Pt3Rh in P-6m2; r2SCAN; 300 K lattice-scattering resistivity along c: 38.94 μΩ cm; electron-phonon interaction constant lambda: 0.751; conduction-electron mean free path at 300 K: 2.561 nm
Ba2CuZnGa2 in P-6m2; PBEsol (remark: doubtful); 300 K lattice-scattering resistivity along c: 126.1 μΩ cm
Sc4SnC2Se in P-6m2; PBEsol (remark: doubtful); 300 K lattice-scattering resistivity along c: 2792 μΩ cm
BaPdP in P63/mmc, on the lattice of BaCuP; PBEsol (remark: doubtful); 300 K lattice-scattering resistivity along c: 267.3 μΩ cm